First-principles data

We ran r2SCAN+rVV10 on the reaction Si3H8 → SiH(SiH3)2* + H* on amorphous HfO2 with 6.7 OH per nm² (1.19 nm² cell) (remark: one patch of a glass that a learned potential made) and found that its Si–O separation at the saddle point for the bond that forms is 1.73 Å, its H–Hf separation at the saddle point for the bond that forms is 1.97 Å, its d_TS(Si–H) of the bond cleaved in the reaction is 2.20 Å and its lower limit of the transition-state imaginary frequency is 100 cm⁻¹.